Calculations on rock-salt LaSb (space group Fm-3m) with PBEsol + Boltzmann transport with electron-phonon scattering (remark: the same calculation in r2SCAN missed its lab check on Hall coefficients for a constant mean free path; without dispersion, so weakly bound layers or chains may lie too far apart; may not be converged) yield a low-field ordinary Hall constant at 295 K (positive if hole-like) of -5.01 ×10⁻¹⁰ m³/C and a phonon-limited Hall mobility μ_H at 295 K of 12 cm2/V·s.